Simulation summary

α-cristobalite SiO2(101) surface with 4.9 single silanol groups per nm², C atom (in a molecule with no bond to the surface; bonded to 3 H and Si; one of 2 alike) of intact adsorbed SiMe2(NMe2)2, coverage 0.61 per nm² by PBEsol ΔSCF on r2SCAN+rVV10 geometries (remark: not checked against measurements) → C 1s XPS chemical shift vs. C bonded to 3 H and one Si in gas-phase BDMADMS 0.43 eV
Ru(0001) fully covered with fcc-site H, C atom (in C4H10AlO; bonded to 3 H and C; one of 2 alike) of reacted AlMe2(OiPr) (split into C4H10AlO (on Ru) and CH4 (with H from the slab, with no bond to the surface)), coverage 0.99 per nm² by r2SCAN ΔSCF on r2SCAN+rVV10 geometries (remark: not checked against measurements; other products may be lower; the hole is probably overscreened in this small cell) → core-level C 1s binding-energy shift (relative to C bonded to 3 H and C in gaseous AlMe2(OiPr), after adding the adsorbate-free surface's work function) -0.64 eV, final-state (screening) part of the C 1s shift (relative to C bonded to 3 H and C in gaseous AlMe2(OiPr), after adding the adsorbate-free surface's work function) -1.48 eV
amorphous HfO2 with a surface OH density of 6.7 nm⁻², C atom (bonded to H, 2 C and Hf; one of 5 alike) of intact adsorbed HfCp(NMe2)3, coverage 0.84 per nm² by r2SCAN ΔSCF on r2SCAN+rVV10 geometries (remark: not checked against measurements; one small patch, and a learned potential made the glass; at best metastable, as a reacted form is lower; a bond of the surface opens) → C 1s ΔBE relative to C bound to H, 2 C and Hf in gaseous CpHf[N(CH3)2]3 -0.70 eV, initial-state part of the C 1s shift (relative to C bonded to H, 2 C and Hf in gaseous HfCp(NMe2)3) 0.06 eV, final-state (screening) part of the C 1s shift (relative to C bonded to H, 2 C and Hf in gaseous HfCp(NMe2)3) -0.76 eV
hydroxylated α-Al2O3(0001), with 15.3 bridging OH per nm², C atom (in C8H8O2Ru; bonded to H, 2 C and Ru; C-C 1.43 to 1.52 Å, C-Ru 2.25 Å; one of 2 alike) of the adsorbed product of the step Ru(chd)(CO)3 → Ru(chd)(CO)2* + CO (chd = 1,3-cyclohexadiene), coverage 0.73 per nm² by r2SCAN ΔSCF on r2SCAN+rVV10 geometries (remark: not checked against measurements; the product may have lower forms) → core-level C 1s binding-energy shift (relative to C bonded to H, 2 C and Ru in gaseous Ru(chd)(CO)3, 1.43, 1.51 and 2.22 Å from its heavy neighbours) -1.62 eV, initial-state part of the C 1s shift (relative to C bonded to H, 2 C and Ru in gaseous Ru(chd)(CO)3, 1.43, 1.51 and 2.22 Å from its heavy neighbours) -0.79 eV, final-state (screening) part of the C 1s shift (relative to C bonded to H, 2 C and Ru in gaseous Ru(chd)(CO)3, 1.43, 1.51 and 2.22 Å from its heavy neighbours) -0.83 eV
Mo(110) with one threefold-site O atom per two top-layer Mo atoms (2×1 periodicity), C atom (in C3H9Si; bonded to 3 H and Si; one of 3 alike) of reacted SiHMe3 (split into C3H9Si (on O) and H (on Mo)), coverage 0.89 per nm² by RPBE ΔSCF on r2SCAN+rVV10 geometries (remark: not checked against measurements; other products may be lower) → core-level C 1s binding-energy shift (relative to C bonded to 3 H and Si in gaseous SiHMe3, after adding the adsorbate-free surface's work function) -0.79 eV
pristine p(2×2)-reconstructed Si(100) with buckled dimers, C atom (bonded to O and Mo, and to Si of the surface) of intact adsorbed Mo(CO)6, coverage 0.85 per nm² by HSE06 ΔSCF on r2SCAN+rVV10 geometries (remark: not checked against measurements; at best metastable, as a reacted form is lower; less sure, as electrons probably drifted into a level that the hole pulls down) → core-level C 1s binding-energy shift (relative to C bonded to O and Mo in gaseous hexacarbonylmolybdenum) -3.05 eV
Al2O3/4H-SiC(0001), C atom (bonded to 4 Si at 1.88 to 1.90 Å; 1.5 Å into the 4H-SiC from the interface at the Si face (0001) of 4H-SiC) in a stack by PBEsol ΔSCF on HSE06 geometries (remark: atoms' shifts narrowly missed their lab check; one small model of the interface) → C 1s core-level shift with respect to the mean binding energy in the 4H-SiC interior -0.07 eV, initial-state term of ΔE_B(C 1s) relative to the mean E_B inside the 4H-SiC -0.24 eV, total minus initial-state C 1s core-level shift (both relative to the mean line inside the 4H-SiC) 0.17 eV
clean Ir(111), C atom (bonded to H, 2 C and Ru; one of 7 alike) of intact adsorbed Ru(EtCp)2, coverage 0.98 per nm² by r2SCAN ΔSCF on r2SCAN+rVV10 geometries (remark: not checked against measurements; partly dissociated, with a bond stretched by over 18%; at best metastable, as a reacted form is lower) → C 1s binding energy shift relative to C bonded to H, 2 C and Ru in gas-phase Ru(EtCp)2 (1.43, 1.43 and 2.18 Å from its heavy neighbors), with the adsorbate-free surface's work function added 0.35 eV, initial-state part of the C 1s shift (relative to C bonded to H, 2 C and Ru in gaseous Ru(EtCp)2, 1.43, 1.43 and 2.18 Å from its heavy neighbours, after adding the adsorbate-free surface's work function) 2.24 eV, final-state (screening) part of the C 1s shift (relative to C bonded to H, 2 C and Ru in gaseous Ru(EtCp)2, 1.43, 1.43 and 2.18 Å from its heavy neighbours, after adding the adsorbate-free surface's work function) -1.89 eV
nitrided SiO2 on the polar faces of 4H-SiC, C atom (bonded to 2 H at 1.08 to 1.10 Å and 2 Si at 1.94 to 1.98 Å; bonded to the added H; 0.7 Å into the amorphous SiO2 from the interface at the Si face (0001) of 4H-SiC) at interstitial H (charge +1; 1.6 Å into the amorphous SiO2 from the interface at the Si face (0001) of 4H-SiC) in a stack by PBEsol ΔSCF on HSE06 geometries (remark: atoms' shifts narrowly missed their lab check; one small model of the interface; includes this model's interface dipole) → C 1s binding energy minus its average over interior sites of the 4H-SiC without the defect 0.74 eV, ΔE_init(C 1s) relative to the mean binding energy inside defect-free 4H-SiC 0.44 eV, C 1s binding energy shift due to final-state effects, relative to the average inside the 4H-SiC with the defect absent 0.30 eV